Computed values

## Ag5Zn2F12 (space group C2/m)
r²SCAN results
mean net atomic charge of Ag from Bader analysis: 1.09 e
mean net atomic charge of Zn from Bader analysis: 1.51 e
mean net atomic charge of F from Bader analysis: -0.71 e

## YMg5Ag2 (space group Immm)
r²SCAN results
mean net atomic charge of Y from Bader analysis: 1.51 e
mean net atomic charge of Mg from Bader analysis: 1.03 e
mean net atomic charge of Ag from Bader analysis: -3.20 e

## Rb2Ge4O7 (space group P-3m1)
r²SCAN results
mean net atomic charge of Rb from Bader analysis: 0.87 e
mean net atomic charge of Ge from Bader analysis: 1.90 e
mean net atomic charge of O from Bader analysis: -1.33 e

## CsRbVSe3 (space group C2/m)
r2SCAN+rVV10 results
mean net atomic charge of Cs from Bader analysis: 0.80 e
mean net atomic charge of Rb from Bader analysis: 0.82 e
mean net atomic charge of V from Bader analysis: 1.38 e
mean net atomic charge of Se from Bader analysis: -1.00 e